Computed values

Q: What does DFT (PBE) give for Al5BP6 in #157?
A: The volume is 19.1 Å³ per atom.